First-principles data

According to HSE06 hybrid DFT, an added O atom (bonded to 2 Si at 1.59 to 1.73 Å with an angle of 148°; 1.6 Å into the amorphous SiO2 from the interface) at interstitial O (charge -2; 1.6 Å into the amorphous SiO2 from the interface) in a stack of amorphous SiO2 on amorphous InGaZnO4 (remark: one small model of the interface; includes a wider rearrangement of the stack; atoms move off their sites) has an intrinsic-atomic-orbital (IAO) charge of O (ground state) of -0.90 e. At the LAK ΔSCF on r2SCAN geometries level, an O atom (neighbours Ga at 1.84 Å (which has 4 O), Zn at 1.92 Å (4 O), Zn at 1.92 Å (4 O)) in amorphous Ga-Zn oxide (Ga:Zn = 1:2) (defect-free, quenched sample 6) (remark: not checked against measurements; a learned potential made the glass) shows a core-level O 1s binding-energy shift (relative to its element's mean in the defect-free film) of -0.37 eV. At the HSE06 ΔSCF level, an O atom (bonded to 1 H at 0.97 Å and 2 In at 2.10 to 2.15 Å; bonded to the added H; 1.1 Å into the amorphous In3GaZn2O8 from the interface) at an O vacancy with added 2 H (charge +4; 2.3 Å into the amorphous In3GaZn2O8 from the interface) in a stack of a-Al₂O₃/a-In₃GaZn₂O₈ stack (remark: atoms' shifts narrowly missed their lab check; one small model of the interface; includes a wider rearrangement of the stack; an unsure alignment; the passivant doesn't stay bonded at the defect; the defect has rebonded away from its first site) shows a core-level O 1s binding-energy shift (relative to the same atom without the defect) of 2.89 eV. According to harmonic transition-state theory on RPBE//rev-vdW-DF2, the reaction IrCl(CO)3* → IrCl(CO)2* + CO* on Ir(111) precovered with 5.8 NH per nm² (1.03 nm² cell) (remark: the layer rearranges into a higher form than its reference, and a lower one may exist; may be too fast, as any rise to the separated fragments isn't counted) has a log10 of the reaction probability per collision from the gas (300 °C, if the layer doesn't block it) of -2.8. According to RPBE on r2SCAN+rVV10 geometries, (001)-oriented polar orthorhombic Hf₀.₅Zr₀.₅O₂ (space group Pca2_1) between short-circuited titanium-terminated TiN(111) electrodes (8 cation planes thick, ordered alloy, at +1% biaxial strain, rock-salt TiN strained to fit the film, abrupt single-domain model, polarization counted from cubic fluorite) (remark: the same calculation in r2SCAN+rVV10 missed its lab check; includes any change in the interface's bonding) has a change in the electron barrier on polarization switching (pointing away from the electrode minus toward it) of 0.07 eV. At the LAK on r2SCAN geometries level, a Ga atom (bonded to 4 O; 3.68 Å from the defect) at an O vacancy (charge +2; the missing O was bonded to 1 In, 1 Ga and 1 Zn; nearest metals In at 2.1 Å, Zn at 2.3 Å, Ga at 2.6 Å, Ga at 3.7 Å and Ga at 3.9 Å) in amorphous In-Ga-Zn oxide (In:Ga:Zn = 1:2:1) (remark: such values missed their lab check; a learned potential made the glass) shows a quadrupole coupling C_Q of ⁷¹Ga of 16.1 MHz. According to rev-vdW-DF2, an ordered monolayer of the phosphonic acid C6H2F5O3P (R-PO(OH)2 → RPO3H* + H*, R = pentafluorophenyl, H* on a surface anion) on clean monoclinic HfO₂(001) (packing density 3.79 molecules/nm², 2 per supercell) (remark: not checked against measurements; the surface may rebuild to a lower form; protons moved, so the layer isn't quite the equation's product; includes a rearrangement of the surface) has a reaction energy per molecule (from the uncoated surface and the gas, negative if favourable) of -3.60 eV and a reaction energy per area (from the uncoated surface and the gas, negative if favourable) of -13.7 eV/nm². According to HSE06 hybrid DFT, polar orthorhombic Hf₀.₅Zr₀.₅O₂ (space group Pca2_1) with 3.12% of the cations replaced by Ba and 6.25% by Ta (fully relaxed, single Zr₁₅Hf₁₄Ta₂BaO₆₄ SQS) (remark: not checked against measurements) has a Hill bulk modulus of 197 GPa and a Hill shear modulus of 105 GPa. According to r2SCAN on HSE06 geometries, the scandium-boron pair (Sc_{Al}–B_{Al}) in wurtzite AlN (space group P6₃mc, no. 186) (charge -1, spin 1/2, about C1 symmetry, nucleus: Al with 4 N at 1.88 to 1.90 Å, 5.31 Å from the atom with the most spin) (remark: the sign means little, as η is near 1) has a quadrupole coupling eQVzz/h of ²⁷Al of 2.06 MHz. According to HSE06 hybrid DFT, Zn on Zr's site in monoclinic ZrO2 (space group P21/c) (net spin 2 μB at charge +2 and 1 μB at charge +1) (remark: the same atoms are lower as another defect; one charge is never the lowest (negative U); such energies were too low in their lab check) has a vertical emission energy if radiative (electron capture at charge +2) of 3.26 eV. According to RPBE on rescaled r2SCAN geometries, a free-standing 1.42 nm thick (100) film of Mo3Al (space group Pm-3n) (11 atomic layers, both faces Al/Mo-terminated, 300 K, current along the more conductive in-plane <100> axis) (remark: not checked against measurements) has a ballistic conductance per width (Fermi level shifted by -0.2 eV) of 9.01 G₀/nm, a ballistic conductance per width (Fermi level shifted by -0.1 eV) of 10.1 G₀/nm, a ballistic conductance per width (Fermi level shifted by +0.1 eV) of 10.5 G₀/nm and a ballistic conductance per width (Fermi level shifted by +0.2 eV) of 11.2 G₀/nm. According to r2SCAN ΔSCF, a Ga atom (with a share of the trapped electrons; neighbours O at 1.88, 1.90 and 1.91 Å; nearest metal Ga at 2.56 Å; 1.63 Å from the defect) at an O vacancy with one H 2.8 Å away (charge -1; as H on metal; the missing O was bonded to 2 Ga and 2 Zn; the metals nearest to the vacant site are Ga at 1.5 Å, Ga at 1.6 Å, Zn at 2.5 Å, Zn at 2.8 Å and Ga at 3.6 Å) in low-density amorphous structure of InGaZnO₄ at 5.24 grams per cubic centimetre (remark: not checked against measurements; a learned potential made the glass; metals trap two of the electrons, and in HSE06 such forms are almost never as stable as charge +1; without the cell's charged background, about 0.2 eV higher per unit of positive charge) has a core-level Ga 2p binding-energy shift (relative to its element's mean in the defect-free film) of -0.36 eV. At the rev-vdW-DF2//r2SCAN+rVV10 level, HfCp(NMe2)3 adsorbed on Si0.5Ge0.5(100), with OH on each dimer's Si and H on its Ge, on alternate sides of the row (molecular adsorbate, areal density 0.82 nm⁻²) (remark: not checked against measurements; one random arrangement of the alloy) shows an adsorption energy (negative if bound) of -0.95 eV. At the HSE06 hybrid DFT level, the germanium-germanium pair (Ge_{Al}–Ge_{Al}) in alpha-Al₂O₃ (space group R-3c, no. 167) (charge +1, spin 1/2, about C3 symmetry, nucleus: Al with 6 O at 1.83 to 2.01 Å, 3.7 Å from the atom with the most spin, mean of 3 alike) (remark: this charge is never the stable one) shows a quadrupole coupling eQVzz/h of ²⁷Al of 2.69 MHz, a field-gradient asymmetry η of 0.57, a net spin on the atom (in its Voronoi cell) of 0.002 electrons, a net s spin on the atom (in its PAW sphere) of 0.001 electrons, a net p spin on the atom (in its PAW sphere) of 0.001 electrons and a net d spin on the atom (in its PAW sphere) of 0.001 electrons. At the LAK on r2SCAN geometries level, a metal with a share of the trapped electrons at an O vacancy (charge 0) in amorphous In-Ga-Zn oxide (In:Ga:Zn = 2:3:1) (remark: such values missed their lab check; a learned potential made the glass; some sites include a lasting rearrangement of the glass) shows a size of the quadrupole coupling C_Q of ⁷¹Ga (mean over 32 sites where that is Ga) of 19.5 MHz, a size of the quadrupole coupling C_Q of ⁷¹Ga (lowest of 32 sites where that is Ga) of 4.9 MHz, a size of the quadrupole coupling C_Q of ⁷¹Ga (highest of 32 sites where that is Ga) of 40.8 MHz, a scatter (1σ) of the size of the quadrupole coupling C_Q of ⁷¹Ga (over 32 sites where that is Ga) of 8.0 MHz, a size of the quadrupole coupling C_Q of ⁷¹Ga (mean over the 29 sites where it's bonded to 3 O) of 19.6 MHz and a size of the quadrupole coupling C_Q of ⁷¹Ga (mean over the 3 sites where it's bonded to 4 O) of 18.3 MHz. According to RPBE//r2SCAN+rVV10, the reaction Hf* + 4 F* + SiCl4(g) → Hf vacancy + HfF3Cl(g) + SiFCl3(g) at a top Hf atom (originally bonded to 6 F) on (-111) HfF₄ (lateral cell area of 1.78 nm²) (remark: r2SCAN+rVV10 missed its lab check on which materials etch) has an overall reaction energy per atom removed of 0.91 eV.